Calculated properties

r2SCAN+rVV10 predicts that TlMn3AuTe4 (space group Ima2) has a shear modulus of 8 GPa and an elastic modulus of 21 GPa.

r2SCAN gives LiNb8O10 (space group I41/amd) a shear modulus of 68 GPa and an elastic modulus of 181 GPa.